## triclinic Rb2CaZn2Si2H10 (1-10) surface (space group P-1, no. 2)
r²SCAN results
specific surface energy: 0.28 J/m^2

## monoclinic Ca3AgAlAs2Se2 (space group P2_1/c, no. 14)
HSE06 results
total magnetic moment per atom: 0.00 μB/atom

## hexagonal B2S3 (space group P-6c2, no. 188)
vdW-DF3-opt2 results
total magnetic moment per atom: 0.00 μB/atom

## trigonal Tl6Si2O7 (space group P-3, no. 147)
r²SCAN results
volume: 21.7 Å³ per atom